Simulation summary

BAs, doped with 10^18 cm⁻³ Be, grown at 900 °C with anion share 1 / VASP (PBEsol with hybrid band edges) (remark: an upper limit) / log10 of the compensating charge density in e/cm³: 12
BAs with 25% BP, doped with 10^17.5 cm⁻³ Si, grown at 900 °C with anion share 0 / our DFT code (r²SCAN) (remark: an upper limit) / log10 of the compensating charge density in e/cm³: 12
4H-SiC crystal grown in hydrogen (10^−2.5 bar, 1400 °C, anion share 1) with Al incorporated at 10^17.9 cm⁻³ and then heat-treated at 1400 °C / HSE06 defect energies in mass action (remark: hydrogen from H2 or its compound with the anion, whichever gives it the lower chemical potential; an upper limit) / log10 of the compensating charge density in e/cm³: 12
GaAs doped to 10^18.1 cm⁻³ with zinc, grown at 520 °C in 10^−1 bar of hydrogen with the anion chemical potential a fraction 0.6 of the way from the anion-poor to the anion-rich limit, and subsequently annealed at 400 °C / HSE (33% exact exchange) defect energies in mass action (remark: an upper limit) / log10 of the compensating charge density in e/cm³: 12
SnSe, doped with 10^19.48 cm⁻³ Na, grown at 300 °C with anion share 1 / VASP (PBEsol) (remark: an upper limit) / log10 of the compensating charge density in e/cm³: 12
CuI–25% CuBr solid solution with 10^18.3 cm⁻³ Li doping, grown at 265 °C (anion share 1) / HSE (33% exact exchange) defect energies in mass action (remark: an upper limit) / log10 of the compensating charge density in e/cm³: 12
Cu2O, doped with 10^17.6 cm⁻³ Li, grown at 300 °C with anion share 1 and 10^0 bar of hydrogen, annealed at 300 °C / HSE06 defect energies in mass-action equilibrium (remark: hydrogen from H2 or its compound with the anion, whichever gives it the lower chemical potential; an upper limit) / log10 of the compensating charge density in e/cm³: 12
GaAs doped to 10^18.2 cm⁻³ with beryllium, grown at 550 °C in 10^−1 bar of hydrogen with the anion chemical potential a fraction 0.55 of the way from the anion-poor to the anion-rich limit, and subsequently annealed at 400 °C / VASP (PBEsol) (remark: an upper limit) / log10 of the compensating charge density in e/cm³: 12
WSe2 doped to 10^19.5 cm⁻³ with niobium, grown at 1000 °C in 10^−3.5 bar of hydrogen with the anion chemical potential a fraction 0.3 of the way from the anion-poor to the anion-rich limit, and subsequently annealed at 425 °C / HSE06 defect energies with mass action (remark: an upper limit) / log10 of the compensating charge density in e/cm³: 12
SnS, doped with 10^18.41 cm⁻³ Na, grown at 300 °C with anion share 1 / VASP (PBEsol with hybrid band edges) (remark: an upper limit) / log10 of the compensating charge density in e/cm³: 12
Si–5% Ge alloy with gallium doping of 10^18.1 cm⁻³, grown at 650 °C under a hydrogen partial pressure of 10^−1 bar and post-annealed at 300 °C / VASP (PBEsol) (remark: an upper limit) / log10 of the compensating charge density in e/cm³: 12
WS2, doped with 10^20.7 cm⁻³ Ta, grown at 800 °C with anion share 1 and 10^−4 bar of hydrogen, annealed at 675 °C / VASP (PBEsol with hybrid band edges) (remark: hydrogen from H2 or its compound with the anion, whichever gives it the lower chemical potential; an upper limit) / log10 of the compensating charge density in e/cm³: 12